Calculated properties

According to r²SCAN+rVV10, a (11-23) slab of sodium lead sulfide (Na2Pb2S3) in P-3m1, no. 164 has an E_surf of 0.27 J/m2. At the r²SCAN+rVV10 level, BiSb15Br48(20-1) in Cm, no. 8 shows an E_surf of 0.14 J/m2. According to HSE06, on the structure from r²SCAN, GdScO3 in Pnma has an ε_inf of 4.21. At the DD-RSH-CAM with spin-orbit coupling level, lanthanum orthoantimonate in P2_1/c, no. 14 shows a computed E_g of 6.54 eV.